Simulation summary

gaseous BClBr, name: bromochloroboron
functional: binary-encounter-Bethe (BEB) theory on G0W0 levels//ωB97X-D3(BJ)
remark: not checked against measurements
total electron-impact ionization cross section at 10 eV: 0.118 Å²
total electron-impact ionization cross section at 12 eV: 0.394 Å²
total electron-impact ionization cross section at 15 eV: 1.60 Å²
total electron-impact ionization cross section at 20 eV: 3.97 Å²
total electron-impact ionization cross section at 30 eV: 6.96 Å²
total electron-impact ionization cross section at 50 eV: 9.12 Å²